DFT results

* near-interfacial V_O defect (neighbor substitution: 2 Hf → 2 La) in the all-amorphous HfO2/SiO2 heterostructure, 1.2 Å into the amorphous HfO2 from interface 1: DFT-HSE06 (remark: one site in one model; shallow levels aren't counted; a nearby site is lower; a lower state of another sort isn't counted) thermodynamically stable charge state with EF at the valence band maximum of amorphous HfO2 0.00 e, stable defect charge for the Fermi level at the bottom of the conduction band of amorphous HfO2 -2 e